Calculated properties

(111)-oriented silicon in which every top surface atom carries one Br atom, etch step (*Si)3SiBr + HF(g) → (*Si)3SiF + HBr(g) (HF replacing Br), 1.15 nm² cell; HSE06-D3(BJ)//r²SCAN+rVV10 (remark: not checked against measurements); E_ads of the reactant (negative if bound) -0.17 eV; ΔE_rxn with reactants and products at infinite separation 0.05 eV; reaction energy from separated reactants to adsorbed products -0.24 eV; energy required to desorb the volatile reaction product 0.29 eV
H-passivated Ge(111), reaction SnCl4(g) + H* → SnCl3* + HCl(g) (exchange with a surface group; the two bonds swap partners) at a surface Ge atom, 1.25 nm² cell; rev-vdW-DF2//r²SCAN+rVV10 (remark: not checked against measurements); reactant adsorption energy (negative if bound) -0.32 eV; energy of the separated products relative to the separated reactants -0.55 eV; reaction energy from separated reactants to adsorbed products, before desorption -0.80 eV; E_des (product) 0.25 eV
otherwise H-covered GaN(0001), reaction NH3(g) + CH3* → NH2* + CH4(g) (exchange with a surface group; the molecule's H atom bonds to the surface group's C atom, and the rest of the molecule stays on the surface) at a surface Ga atom, H on three top atoms in four, a neighbouring Ga bears H, 1.05 nm² cell; RPBE//r²SCAN+rVV10 (remark: not checked against measurements); reactant adsorption energy (negative if bound) -1.13 eV; energy of the separated products relative to the separated reactants -0.61 eV; reaction energy from separated reactants to adsorbed products, before desorption -0.03 eV
α-cristobalite SiO2(101) with 4.9 single silanols per nm², reaction O-SiH2(NEt2)* + H → O-SiH(NEt2)* + H2 (hydrogen abstraction by a radical; following O-H* + SiH2(NEt2)2 → O-SiH2(NEt2)* + HNEt2; the grafted Si is bonded to one O of the surface), 1.63 nm² cell; rev-vdW-DF2//r²SCAN+rVV10 (remark: not checked against measurements); reactant adsorption energy (negative if bound) -0.06 eV; energy of the separated products relative to the separated reactants -0.75 eV; reaction energy from separated reactants to adsorbed products, before desorption -0.80 eV; E_des (product) 0.05 eV
Cl-covered Si0.5Ge0.5(001)-(2×1) under −2.0% epitaxial strain, commensurate with Si, reaction SiCl2(g) + Cl* → SiCl3* (insertion in a surface bond) at a surface Si atom, 2.36 nm² cell; HSE06-D3(BJ)//r²SCAN+rVV10 (remark: not checked against measurements; one random arrangement of the alloy); reactant adsorption energy (negative if bound) -0.41 eV; reaction energy relative to the separated reactants -1.79 eV
β-Si3N4(0001) surface terminated with 6.0 F and 6.0 NH per nm², ligand transfer F* + SiCl4 → Cl* + SiFCl3, which hands Cl to a top Si atom (originally bonded to 3 N and 1 F), 1.50 nm² cell; rev-vdW-DF2//r²SCAN+rVV10 (remark: not checked against measurements); reactant adsorption energy before reaction (negative means binding) -0.32 eV; ΔE (separated reactants → separated products) 0.11 eV; reaction energy from the separated reactants to the adsorbed products, before desorption -0.22 eV; reaction energy of the product desorption step 0.33 eV
clean (-111) facet of m-HfO2, ligand transfer O* + Hacac → O-H* + acac*, which hands acac to a top Hf atom (originally bonded to 6 O), 1.31 nm² cell; r²SCAN+rVV10 (remark: not checked against measurements); reactant adsorption energy before reaction (negative means binding) -1.78 eV; reaction energy from the separated reactants to the product -2.63 eV; reaction energy (from the separated reactants to the product, in the surface's lowest form found) -2.87 eV
otherwise H-covered 4H-SiC(000-1), reaction H(g) + SiH3* → SiH2* + H2(g) (abstraction by a radical) at a surface C atom, a neighbouring C bears H, 0.98 nm² cell; r²SCAN+rVV10 (remark: not checked against measurements); E_ads before reaction (negative = bound) -0.10 eV; reaction energy with reactants and products at infinite separation -0.72 eV; reaction energy from isolated reactants to adsorbed products (before desorption) -0.77 eV; energy cost of releasing the product molecule from the surface into the gas phase 0.05 eV
(010) surface of fluorinated β-Ga2O3, 11.6 F atoms/nm², ligand transfer F* + Hhfac → hfac* + HF, which hands hfac to a top Ga atom (originally bonded to 3 F and 2 O), 1.37 nm² cell; ωB97M-V//r²SCAN+rVV10 (remark: not checked against measurements; the surface is metastable, as it has a lower form); reactant adsorption energy before reaction (negative means binding) -1.43 eV; ΔE (separated reactants → separated products) -0.56 eV; reaction energy from the separated reactants to the adsorbed products, before desorption -1.35 eV; reaction energy of the product desorption step 0.79 eV; energy change of reaction at infinite separation of reactants and products, using the lowest-energy form of the surface found -0.74 eV
bare Cu(100), reaction MoO2Cl2 → MoO2Cl* + Cl* (dissociative adsorption), 1.01 nm² cell; RPBE//r²SCAN+rVV10 (remark: not checked against measurements); reactant adsorption energy (negative if bound) 0.03 eV; reaction energy relative to the separated reactants 0.02 eV; reaction energy at the most stable site found, from separated reactants to product -0.27 eV
bare hexagonal La2O3(0001), reaction HfCl4 → HfCl3* + Cl* (dissociative adsorption), 1.20 nm² cell; RPBE//r²SCAN+rVV10 (remark: not checked against measurements); reactant adsorption energy (negative if bound) -0.97 eV; reaction energy relative to the separated reactants -0.68 eV; reaction energy at the most stable site found, from separated reactants to product -1.12 eV
hydroxylated monoclinic ZrO2(-111) surface with a bridging OH density of 4.5 nm⁻², reaction O-H* + ZrCp(NMe2)3 → O-Zr(C5H5)(NMe2)2* + HNMe2 (first ligand exchange), 1.33 nm² cell; rev-vdW-DF2//r²SCAN+rVV10 (remark: not checked against measurements; a more strongly bound state lies off this path); reactant adsorption energy (negative if bound) -1.03 eV